DFT results

crystal & space group & system & functional & remark & result \\
\hline
h-BN & P63/mmc & N vacancy & HSE06 & - & net spin moment (charge +1) 0 μB; net spin moment (charge 0) 1 μB; net spin moment (charge -1) 0 μB \\
low quartz (silica) & - & Cu-Hf pair (Cu_{i}–Hf_{Si}) & HSE06 & the host may rearrange around Hf_Si–Cu_i(-1); the host may rearrange around Cu_i(-1) & binding energy (positive if they attract) (Fermi level at the conduction band's bottom) 1.00 eV \\
β-HgS & F-43m & Cr on Hg's site, in the growth that favours it most & r2SCAN+rVV10 with HSE06 band edges & further charges may be stable & formation energy with Fermi level in mid gap 0.84 eV \\
cesium hexafluorohafnate & P-3m1 & (10-10) face, Cs termination above F, from the bulk band edges & r2SCAN & - & electron affinity -0.53 eV \\
ordered Hf0.75Zr0.25O2 & P-1 & O vacancy (V_{O}), 2i site at (0.43, 0.35, 0.83) & r2SCAN with HSE06 band edges & further charges may be stable & unpaired electrons (charge +2) 0.00; unpaired electrons (charge +1) 1; unpaired electrons (charge 0) 0.00 \\
La6As5Se & C2/m & (131) face, La6As5Se termination above La6As5Se & r2SCAN+rVV10 & - & work function 3.15 eV \\
CaScS2F & P4/nmm & (111) face, Ca termination above S & r2SCAN & - & surface energy 0.58 J/m2 \\
Sr3(BO3)P & P63/mmc & self-trapped electron & r2SCAN & no self-trapped carrier was found & trapping energy 0.00 eV \\
α-silicon nitride & - & Mg-on-Si substitution (Mg_{Si}), crystallographic site 6c, frac. coords. [0.09, 0.83, 0.29] & r2SCAN with HSE06 band edges & further charges may be stable & unpaired electrons (charge -1) 1; unpaired electrons (charge -2) 0.00 \\
IGZO & P2/m & vacancy-Al pair (V_{In}–Al_{Ga}), ordered mixed crystal & HSE06 & the host may rearrange around Al_Ga–v_In(0); Al_Ga–v_In(-2) can rearrange into a lower defect; Al_Ga–v_In can rearrange into a lower defect & transition level above valence band (0/-2) 1.40 eV; transition level below conduction band (0/-2) 1.59 eV \\
C13H14Cl2N2Zn & P2_1/m & (10-1) face, 2 H termination above 2 H (out of C3H4Cl), Cl, 2 C, C3H2Cl (out of C3H4Cl), ZnC2H2, C2H, H, 2 C and C2N2H4 & r2SCAN+rVV10 & - & surface energy 0.13 J/m2 \\
AgNbO(SeO3)2 & Cmcm & - & r2SCAN+rVV10 & - & exfoliation energy 37.0 meV/Å²; exfoliation energy 95 meV/atom; layer ionisation energy 5.09 eV; layer electron affinity 3.19 eV; layer thickness between outermost nuclei 4.49 Å \\
Ba2BiInSe5 & Cmc2_1 & In vacancy (V_{In}) & r2SCAN+rVV10 with HSE06 band edges & further charges may be stable & zero phonon line (hole capture at charge -3) 0.89 eV; relaxation energy (hole capture at charge -3) 0.33 eV; mean phonon energy (hole capture at charge -3) 13 meV; lower bound on the Huang Rhys factor (hole capture at charge -3) 25.8; classical barrier to nonradiative capture (hole capture at charge -3) 0.25 eV; emission peak if radiative (hole capture at charge -3) 0.57 eV \\
zinc selenide & - & vacancy-Cl pair (V_{Se}–Cl_{Se}) & HSE06 & - & binding energy (positive if they attract) (Fermi level at the valence band's top) -0.72 eV \\
LaSiP3 & P2_1/c & La vacancy (V_{La}), at the defect's most favorable μ limit & r2SCAN with HSE06 band edges & - & formation energy with Fermi level at valence band top (charge -3) 5.17 eV \\
BaPdGe3 & I4mm & (001) face, Pd termination above 2 Ge & r2SCAN & - & work function 4.62 eV \\
1T-TiS2 & P-3m1 & F on S's site, in the growth that favours it most & r2SCAN+rVV10 with HSE06 band edges & - & formation energy with Fermi level at valence band top (charge +1) 0.06 eV; formation energy with Fermi level at valence band top (charge 0) 0.68 eV \\
Sc2Te1.125S1.875 & Fddd & configurationally random alloy & r2SCAN+rVV10 & - & mean nearest neighbour distances (Sc–Te) 2.87 Å; mean nearest neighbour distances (Sc–S) 2.61 Å \\
BiSb3Te6 & Cm & Sb vacancy, site 2a at 0.19 0 0.4, in the growth that favours it most & r2SCAN+rVV10 with HSE06 band edges & - & formation energy with Fermi level at valence band top (charge +1) 1.31 eV; formation energy with Fermi level at valence band top (charge 0) 0.94 eV; formation energy with Fermi level at valence band top (charge -1) 0.94 eV; formation energy with Fermi level at valence band top (charge -2) 0.94 eV; formation energy with Fermi level at valence band top (charge -3) 0.95 eV \\
Ba5Ti4MoO15 & Cmmm & (010) surface, ending in half a plane of O over BaTiO, 2 O, BaTiO, 2 O and BaMoO & r2SCAN & - & mean surface energy 1.22 J/m²; mean tensile surface stress averaged over directions -0.6 N/m \\
CuBO2 & I-42d & Cu vacancy (V_{Cu}), at the defect's most favorable μ limit & r2SCAN with HSE06 band edges & further charges may be stable; Its formation energy is below zero at every Fermi level, so either the crystal takes up this defect in bulk, or a competing phase that would limit it isn't listed & formation energy with Fermi level in mid gap -1.47 eV \\
3R-tungsten disulfide & - & interstitial H (H_{i}) & r2SCAN+rVV10 with HSE06 band edges & - & zero phonon line (hole capture at charge 0) 1.11 eV; relaxation energy (hole capture at charge 0) 0.12 eV; mean phonon energy (hole capture at charge 0) 32 meV; lower bound on the Huang Rhys factor (hole capture at charge 0) 3.6; classical barrier to nonradiative capture (hole capture at charge 0) 2.08 eV; emission peak if radiative (hole capture at charge 0) 0.99 eV \\
CaLaSn & I4/mmm & (101) face, a half layer of Ca termination above La & r2SCAN & - & outer atoms move out from slab middle (Ca) 0.21 Å \\
Bi2NiCoO6 & P2_1/c & (10-1) face, 2 O termination above O & r2SCAN & - & moment within spheres of topmost atoms (Ni) 0.77 μB \\